DFT results

According to rev-vdW-DF2, the reaction Cu(hfac)2(g) + 2 [AlI3]2(g) + 4 H2(g) → CuAl2(s) + 2 Al(hfac)I2(g) + 8 HI(g) (hfac: hexafluoroacetylacetonate) (remark: this method missed its lab check, putting depositions too far uphill) has an electronic reaction energy of 4.04 eV, a reaction free energy with each gas at 1 bar (200 °C) of 1.62 eV, a reaction free energy with each gas at 1 bar (300 °C) of 1.18 eV and a reaction free energy with each gas at 1 bar (400 °C) of 0.74 eV.

At the transition-state theory on optB88-vdW//r²SCAN+rVV10 (no better than guessing on published processes) level, the initial uptake of tetrakis(ethylmethylamido)hafnium after the inhibitor pyridine (100 Pa; a full layer wherever it stays) on bare Cu(111) as against amorphous SiO₂ with 4.1 × 10¹⁴ OH/cm² (under 10 Pa of precursor) (remark: r2SCAN+rVV10 missed its lab check on sticking probabilities; first steps on ideal surfaces, not a film's selectivity; one patch of a glass that a learned potential made; the slab has a lower form; this approach missed its lab check on selectivity; uptake on Cu(111) is rough; uptake on SiO2 may be too high) shows a log10 of the uptake rate on Cu(111) over that on SiO2 (150 °C) of 0.0, a log10 of the uptake rate on Cu(111) over that on SiO2 (250 °C) of 0.0 and a log10 of the uptake rate on Cu(111) over that on SiO2 (350 °C) of -0.3.